Simulation summary

Formula	Space group	Case	Functional	Remark	Result
CsIBr2	P63/mmc, #194	-	DFT-PBEsol	-	conduction-band effective mass 0.99 m₀
W2GeSi3	C2	-	r²SCAN+rVV10	-	density of states N(E) averaged over approximately E_F ± 0.2 eV 0.302 states/eV per atom
B2 IrAl	-	-1.5% strain applied along the [001] axis	r²SCAN-L	-	calculated band gap E_g 0.00 eV
NaRb2TlBr6	R-3, #148	-	DFT (LDA)	doubtful: it includes the strain energy of another functional's geometry	formation enthalpy -1.47 eV/atom